1. Se1 Si2 Th3 (Immm), spin-orbit: if heavy: the Boltzmann equation for a metal (on r²SCAN's electron-phonon coupling, with PBEsol's spin-orbit correction) resistivity due to phonon scattering at room temperature, calculated with the r2SCAN functional and any correction for spin-orbit interaction 22.95 μΩ-cm, phonon-limited resistivity at room temperature along the most conductive direction (r2SCAN, with any spin-orbit correction) 18.72 μΩ-cm, resistivity along the most resistive direction divided by that along the least resistive (r²SCAN, any spin-orbit correction included) 1.59, conduction-electron mean free path at room temperature calculated with r2SCAN plus any correction for spin-orbit interaction 7.7 nm, electron mean free time in the Drude model at room temperature 12.6 fs, r2SCAN resistivity of a square wire of width 8 nm at room temperature, including any spin-orbit correction 28.9 μΩ-cm
2. Al12 Cd1 Ni3 Zn2 (P4/mmm), spin-orbit: if heavy: phonons alone in r²SCAN, at 300 K resistivity due to phonon scattering at room temperature, calculated with the r2SCAN functional and any correction for spin-orbit interaction 7.59 μΩ-cm, conduction-electron mean free path at room temperature calculated with r2SCAN plus any correction for spin-orbit interaction 18.1 nm
3. Pd3 S2 (R32), spin-orbit: if heavy: phonons alone in r²SCAN, at 300 K resistivity due to phonon scattering at room temperature, calculated with the r2SCAN functional and any correction for spin-orbit interaction 33.39 μΩ-cm, conduction-electron mean free path at room temperature calculated with r2SCAN plus any correction for spin-orbit interaction 7.1 nm
4. Pt2 W1 (Immm), spin-orbit: if heavy: the Boltzmann equation for a metal (on r²SCAN's electron-phonon coupling, with PBEsol's spin-orbit correction) resistivity due to phonon scattering at room temperature, calculated with the r2SCAN functional and any correction for spin-orbit interaction 19.06 μΩ-cm, phonon-limited resistivity at room temperature along the most conductive direction (r2SCAN, with any spin-orbit correction) 10.55 μΩ-cm, resistivity along the most resistive direction divided by that along the least resistive (r²SCAN, any spin-orbit correction included) 4.90, conduction-electron mean free path at room temperature calculated with r2SCAN plus any correction for spin-orbit interaction 5.7 nm, electron transport relaxation time τtr at room temperature (Drude model, r2SCAN, incl. any SOC correction) 7.9 fs, line resistivity at 8 nm linewidth and 300 K (square cross-section) 14.5 μΩ-cm
5. P3 S1 Sc4 (Pm-3m), spin-orbit: if heavy: phonons alone in r²SCAN, at 300 K resistivity due to phonon scattering at room temperature, calculated with the r2SCAN functional and any correction for spin-orbit interaction 15.18 μΩ-cm, conduction-electron mean free path at room temperature calculated with r2SCAN plus any correction for spin-orbit interaction 15.4 nm
6. Ge1 Zr1 (Cmcm), spin-orbit: if heavy: phonons alone in r²SCAN, at 300 K resistivity due to phonon scattering at room temperature, calculated with the r2SCAN functional and any correction for spin-orbit interaction 25.82 μΩ-cm, conduction-electron mean free path at room temperature calculated with r2SCAN plus any correction for spin-orbit interaction 10.5 nm
7. B2 C1 Y1 (Pbam), spin-orbit: if heavy: phonons alone in r²SCAN, at 300 K resistivity due to phonon scattering at room temperature, calculated with the r2SCAN functional and any correction for spin-orbit interaction 29.18 μΩ-cm, conduction-electron mean free path at room temperature calculated with r2SCAN plus any correction for spin-orbit interaction 8.0 nm
8. Pt2 Sb1 Te2 (P6_3/mmc), spin-orbit: if heavy: the Boltzmann equation for a metal (on r²SCAN's electron-phonon coupling, with PBEsol's spin-orbit correction) resistivity due to phonon scattering at room temperature, calculated with the r2SCAN functional and any correction for spin-orbit interaction 42.45 μΩ-cm, electrical resistivity due to phonon scattering at room temperature along the least resistive direction 36.54 μΩ-cm, resistivity anisotropy ρ_max/ρ_min 1.72, conduction-electron mean free path at room temperature calculated with r2SCAN plus any correction for spin-orbit interaction 6.8 nm, electron transport relaxation time τtr at room temperature (Drude model, r2SCAN, incl. any SOC correction) 12.6 fs, r2SCAN resistivity of a square wire of width 8 nm at room temperature, including any spin-orbit correction 62.9 μΩ-cm
9. Pd2Al (Fm-3m), spin-orbit: if heavy: phonons alone in r²SCAN, at 300 K resistivity due to phonon scattering at room temperature, calculated with the r2SCAN functional and any correction for spin-orbit interaction 3.47 μΩ-cm, conduction-electron mean free path at room temperature calculated with r2SCAN plus any correction for spin-orbit interaction 38.6 nm
10. Sc2AsSe (R-3m), spin-orbit: if heavy: phonons alone in r²SCAN, at 300 K resistivity due to phonon scattering at room temperature, calculated with the r2SCAN functional and any correction for spin-orbit interaction 18.94 μΩ-cm, conduction-electron mean free path at room temperature calculated with r2SCAN plus any correction for spin-orbit interaction 8.2 nm
11. Nb3 Si8 Tc1 (C222), spin-orbit: if heavy: phonons alone in r²SCAN, at 300 K resistivity due to phonon scattering at room temperature, calculated with the r2SCAN functional and any correction for spin-orbit interaction 137.10 μΩ-cm, conduction-electron mean free path at room temperature calculated with r2SCAN plus any correction for spin-orbit interaction 3.1 nm
12. Y2BiTe2 (P4/nmm), spin-orbit: if heavy: the Boltzmann equation for a metal (on r²SCAN's electron-phonon coupling, with PBEsol's spin-orbit correction) resistivity due to phonon scattering at room temperature, calculated with the r2SCAN functional and any correction for spin-orbit interaction 26.94 μΩ-cm, electrical resistivity due to phonon scattering at room temperature along the least resistive direction 18.02 μΩ-cm, resistivity anisotropy ρ_max/ρ_min 150.85, conduction-electron mean free path at room temperature calculated with r2SCAN plus any correction for spin-orbit interaction 12.8 nm, electron transport relaxation time τtr at room temperature (Drude model, r2SCAN, incl. any SOC correction) 12.5 fs, r2SCAN resistivity of a square wire of width 8 nm at room temperature, including any spin-orbit correction 46.5 μΩ-cm
13. AcMg2Al2 (I4/mmm), spin-orbit: if heavy: the Boltzmann equation for a metal (on r²SCAN's electron-phonon coupling, with PBEsol's spin-orbit correction) resistivity due to phonon scattering at room temperature, calculated with the r2SCAN functional and any correction for spin-orbit interaction 17.98 μΩ-cm, phonon-limited resistivity at room temperature along the most conductive direction (r2SCAN, with any spin-orbit correction) 16.30 μΩ-cm, resistivity along the most resistive direction divided by that along the least resistive (r²SCAN, any spin-orbit correction included) 1.39, conduction-electron mean free path at room temperature calculated with r2SCAN plus any correction for spin-orbit interaction 13.9 nm, electron transport relaxation time τtr at room temperature (Drude model, r2SCAN, incl. any SOC correction) 18.1 fs, r2SCAN resistivity of a square wire of width 8 nm at room temperature, including any spin-orbit correction 45.1 μΩ-cm
14. B4 Y1 Zr1 (P6/mmm), spin-orbit: if heavy: phonons alone in r²SCAN, at 300 K resistivity due to phonon scattering at room temperature, calculated with the r2SCAN functional and any correction for spin-orbit interaction 9.25 μΩ-cm, conduction-electron mean free path at room temperature calculated with r2SCAN plus any correction for spin-orbit interaction 15.4 nm
15. TiBeGe (P63/mmc), spin-orbit: if heavy: phonons alone in r²SCAN, at 300 K resistivity due to phonon scattering at room temperature, calculated with the r2SCAN functional and any correction for spin-orbit interaction 18.12 μΩ-cm, conduction-electron mean free path at room temperature calculated with r2SCAN plus any correction for spin-orbit interaction 15.6 nm
16. K1 Sc3 Te6 Tl1 (C2), spin-orbit: if heavy: the Boltzmann equation for a metal (on r²SCAN's electron-phonon coupling, with PBEsol's spin-orbit correction) resistivity due to phonon scattering at room temperature, calculated with the r2SCAN functional and any correction for spin-orbit interaction 76.33 μΩ-cm, phonon-limited resistivity at room temperature along the most conductive direction (r2SCAN, with any spin-orbit correction) 51.37 μΩ-cm, resistivity along the most resistive direction divided by that along the least resistive (r²SCAN, any spin-orbit correction included) 32.55, conduction-electron mean free path at room temperature calculated with r2SCAN plus any correction for spin-orbit interaction 8.0 nm, electron transport relaxation time τtr at room temperature (Drude model, r2SCAN, incl. any SOC correction) 19.1 fs, r2SCAN resistivity of a square wire of width 8 nm at room temperature, including any spin-orbit correction 81.0 μΩ-cm